Computed values

Cm2O3 (space group P-3m1, #164) was studied in r2SCAN shifted to the HSE06 gap, where its direct optical absorption onset E_onset at 1 μm⁻¹ equals 4.55 eV, its theoretical absorption onset relative to the band gap equals 0.24 eV, its direct optical absorption onset E_onset at 10 μm⁻¹ equals 4.82 eV, its 589 nm absorption coefficient due to k-conserving transitions equals 0.00 per μm and its theoretical maximum power conversion efficiency of a 0.5 μm thick solar cell from direct absorption equals 0.0 %.